The S–Li complex (S_O–Li_Ga) in beta-Ga2O3 (C2/m, No. 12) (charge -1, spin 1/2, on the Ga site with 4 O at a mean 1.84 Å and the O site with 3 Ga at a mean 1.91 Å, about Cs symmetry, nucleus: Ga with 4 O at 1.79 to 1.88 Å, 3.36 Å from the atom with the most spin, mean of 2 alike) was studied in DD-PBE0 on HSE06 geometries (remark: this charge is never the stable one), where its quadrupole coupling eQVzz/h of ⁶⁹Ga equals 23.1 MHz and its net spin on the atom (in its Voronoi cell) equals -0.001 electrons. Within DD-PBE0 on HSE06 geometries, Mn on Ga's site next to Zn on Ga's site in wurtzite GaN (P63mc) (charge -1, spin 2, about Cs symmetry, nucleus: Ga with 4 N at 1.93 to 1.95 Å, 3.21 Å from the atom with the most spin, mean of 2 alike) is found to have a quadrupole coupling eQVzz/h of ⁶⁹Ga of -4.41 MHz and a net spin on the atom (in its Voronoi cell) of 0.010 electrons.